When NH$_2$ adlayer on Al-terminated D0_23 ZrAl$_3$(110) (slab area 1.47 × 10⁻¹⁴ cm² per cell) is calculated with optB88-vdW//rev-vdW-DF2 (remark: not checked against measurements), the mean formation energy per adsorbate (0.7 per nm², against NH3(g) and H2(g)) is -1.56 eV, the mean formation energy per adsorbate (2.0 per nm², against NH3(g) and H2(g)) is -1.53 eV, the mean formation energy per adsorbate (4.1 per nm², against NH3(g) and H2(g)) is -1.23 eV and the mean formation energy per adsorbate (6.1 per nm², against NH3(g) and H2(g)) is -1.07 eV.

When an adlayer of EtCp on Al-terminated NiAl(100) (slab area 1.49 × 10⁻¹⁴ cm² per cell) is calculated with RPBE//rev-vdW-DF2 (remark: not checked against measurements), the mean formation energy per adsorbate (0.7 per nm², against CH4(g) and H2(g)) is 6.81 eV, the mean formation energy per adsorbate (1.3 per nm², against CH4(g) and H2(g)) is 6.86 eV, the mean formation energy per adsorbate (2.0 per nm², against CH4(g) and H2(g)) is 7.00 eV, the mean formation energy per adsorbate (2.7 per nm², against CH4(g) and H2(g)) is 7.25 eV, the mean formation energy per adsorbate (3.3 per nm², against CH4(g) and H2(g)) is 7.78 eV and the mean formation energy per adsorbate (4.0 per nm², against CH4(g) and H2(g)) is 8.21 eV.

When an adlayer of atomic Al on Al/Cu-terminated θ-CuAl2(101) (1.41 nm² cell) is calculated with RPBE//rev-vdW-DF2 (remark: not checked against measurements), the mean formation energy per adsorbate (0.7 per nm², against Al(s)) is 0.04 eV, the mean formation energy per adsorbate (2.1 per nm², against Al(s)) is -0.05 eV, the mean formation energy per adsorbate (4.3 per nm², against Al(s)) is -0.06 eV, the mean formation energy per adsorbate (12.8 per nm², against Al(s)) is -0.05 eV and the mean formation energy per adsorbate (14.9 per nm², against Al(s)) is -0.01 eV.